Crystal  System  Method  Remark  Result
SiHCl$_2$ adsorbed on Cl-precovered (8.7 nm⁻²) Si-terminated NiSi$_2$(111)  surface cell area 1.15 nm²  r²SCAN+rVV10//rev-vdW-DF2  the same calculation in rev-vdW-DF2 missed its lab check on clean surfaces; the surface itself rearranges; an adsorbed state may be short-lived  formation energy E$_f$ with respect to gaseous HCl, SiH$_4$ and H$_2$ -0.83 eV; adsorption energy difference from the bare surface (positive if weaker) 1.74 eV
HCO/Ir(211) with 1.6 acac nm⁻² preadsorbed  1.82 nm² cell, acac: acetylacetonate  rev-vdW-DF2  this method missed its lab check on clean surfaces; the layer has a lower arrangement that the search missed; the search may have missed a lower arrangement of the layer  formation energy E$_f$ with respect to gaseous CH$_4$, H$_2$O and H$_2$ 0.69 eV
CCOH on Al/Cu-terminated η2-CuAl(001) (axis setting b < c < a)  -  RPBE//rev-vdW-DF2  the same calculation in rev-vdW-DF2 missed its lab check  formation energy E$_f$ with respect to gaseous CH$_4$, H$_2$O and H$_2$ 4.56 eV
interstitial H in amorphous In-Ge oxide (In:Ge = 5:1)  mean over sites, Fermi level at the conduction band minimum, against ½H2  HISS  a learned potential made the glass; not checked against measurements  E$_{form}$, charge state +1 -0.83 eV; energy of formation at charge -1, taking only the hydride form for charge -1 1.09 eV
CH$_3$CH$_2$CH adsorbed on Ti$_5$Si$_3$(0001) exposing both Si and Ti atoms  -  RPBE//rev-vdW-DF2  the same calculation in rev-vdW-DF2 missed its lab check; the program warned about an electronic state  ΔE$_f$ [CH$_4$(g)/H$_2$(g) reference] 2.16 eV
RhCl2 adsorbate on the RhAl(110) slab with mixed Al–Rh termination and a pre-existing adlayer of 6.9 Al(CH3) units per nm²  in-plane cell area 1.01 nm²  r²SCAN+rVV10//rev-vdW-DF2  the same calculation in rev-vdW-DF2 missed its lab check on clean surfaces; an adsorbed state may be short-lived; only a state on top of the layer, and a chemisorbed one may have been missed  formation energy E$_f$ with respect to solid rhodium and gaseous HCl and H$_2$ 2.10 eV
PF surface species on a Ni$_2$Al$_3$(10-11) slab with aluminum termination  -  rev-vdW-DF2  this method missed its lab check  formation energy E$_f$ with respect to gaseous HF, PH$_3$ and H$_2$ -1.84 eV
an O vacancy near the interface of amorphous ZrO2 on amorphous Al2O3  0.0 Å into the amorphous Al2O3 from interface 1, at a site bonded to 2 Al + 1 Zr, Fermi level at the VBM of amorphous ZrO2, against O2 molecules  hybrid DFT (HSE06)  one site in one model; not checked against measurements  E$_{form}$(q = 0) 6.23 eV
O monovacancy close to the am-Al$_2$O$_3$/beta-Ga$_2$O$_3$(-201) heterointerface  1.1 Å into the amorphous Al2O3 from interface 1, at a site bonded to 3 Al, Fermi level at the VBM of β-Ga2O3, against O2 molecules  HISS  one site in one model; not converged with the cell's size; a lower structure may be missing; not checked against measurements  E$_{form}$(q = +2) -1.62 eV
C at an interstitial site near the interface between (1-100)-oriented 4H-SiC and its SiO$_2$ overlayer  5.1 Å into the amorphous SiO2 from interface 2, bonded to 1 O + 1 Si at charge +2, bonded to 1 O + 2 Si at charge -2, Fermi level at the VBM of 4H-SiC, against graphite  hybrid DFT (HSE06)  one site in one model; includes a wider rearrangement of the stack; not checked against measurements  E$_{form}$(q = 0) 3.92 eV
F on O's site in amorphous In-Ga-Zn oxide (In:Ga:Zn = 10:1:1)  at an O site originally bonded to Zn at 2.03 Å, In at 2.13 Å, In at 2.16 Å, In at 2.37 Å, Fermi level at the conduction band minimum, against ½F2 and ½O2  HISS  a learned potential made the glass; not checked against measurements; one site in one model; includes a lasting rearrangement of the glass  E$_{form}$, charge state +1 -1.13 eV
O interstitial near the amorphous Al$_2$O$_3$/bixbyite In$_2$O$_3$(001) interface  2.7 Å into the amorphous Al2O3 from interface 2, bonded to 1 Al + 1 In + 1 O at charge +2, bonded to 2 Al + 2 In at charge -2, Fermi level at the VBM of bixbyite In2O3, against O2 molecules  hybrid DFT (HSE06)  one site in one model; includes a wider rearrangement of the stack; the defect moves or rebonds away from this site; not converged with the cell's size; its depth differs with its charge; not checked against measurements  E$_{form}$(q = -2) 6.08 eV
SiHI$_2$ adsorbed on F-precovered (16.3 nm⁻²) Si-terminated NbSi$_2$(10-12)  surface cell area 1.53 nm²  RPBE//rev-vdW-DF2  the same calculation in rev-vdW-DF2 missed its lab check on clean surfaces; the surface itself rearranges; the layer rearranges into a lower form than its reference; the layer has a lower arrangement that the search missed; may include a further rebuilding of the surface  formation energy E$_f$ with respect to gaseous HI, SiH$_4$ and H$_2$ -1.33 eV
interstitial lithium near the interface between amorphous HfO$_2$ and the underlying amorphous In$_3$GaZn$_2$O$_8$  0.3 Å into the amorphous In3GaZn2O8 from interface 2, bonded to 4 O + 1 Zn at charge +1, Fermi level at the VBM of amorphous In3GaZn2O8, against bcc Li  HISS  one site in one model; a hybrid's energy for a metal is a doubtful reference; not checked against measurements  E$_{form}$(q = +1) -4.92 eV
CHCHCHC on the Mo/Si-terminated (110) surface of tetragonal MoSi$_2$  -  rev-vdW-DF2  this method missed its lab check  ΔE$_f$ [CH$_4$(g)/H$_2$(g) reference] 3.82 eV
W_Si close to the SiO$_2$–Si$_3$N$_4$ interface  1.2 Å into the amorphous SiO2 from interface 2, at a site bonded to 1 N + 3 O, Fermi level at the VBM of amorphous Si3N4, against bcc W and Si  HISS  one site in one model; a hybrid's energy for a metal is a doubtful reference; not checked against measurements  E$_{form}$(q = +2) 2.69 eV; E$_{form}$(q = +1) 2.45 eV; E$_{form}$(q = 0) 4.50 eV